Simulation summary

DD-PBE0 on HSE06 geometries gives Nᵢ in bixbyite In₂O₃ (#206) (charge +2, spin 1/2, about C1 symmetry, nucleus: In with 6 O at 2.09 to 2.27 Å, 2.6 Å from the atom with the most spin) an indium-115 quadrupole coupling constant eQV_zz/h of 287 MHz and a site spin magnetisation (Voronoi-cell integration) of 0.004 electrons.
DD-PBE0 on HSE06 geometries predicts that W_In in indium gallium zinc oxide (InGaZnO₄) (#10) (Ga and Zn ordered in rows, charge +1, spin 1, on the In site with 6 O at a mean 2.19 Å, about C2h symmetry, nucleus: In with 6 O at 2.14 to 2.24 Å, 3.33 Å from the atom with the most spin, mean of 4 alike) (remark: sensitive to the k-mesh) has an indium-115 quadrupole coupling constant eQV_zz/h of 154 MHz and a site spin magnetisation (Voronoi-cell integration) of 0.017 electrons.